DFT results

When [WO2(C2H3O2)(OH)(H2O)2] in water (octahedral, singlet, ligand bound by 1 carboxyl O; ligand, in any protonation state: acetate) is calculated with B3LYP-D4/C-PCM with 12 explicit outer waters, the average W–O(carboxyl) bond length is 2.054 Å, the average W=O bond length is 1.750 Å, the ⟨r(W–O_OH)⟩ is 1.884 Å, the mean W–O(water) bond distance is 2.228 Å, the number of H-bonds donated to outer-shell waters is 4 and the number of hydrogen bonds accepted from outer-sphere water molecules is 5.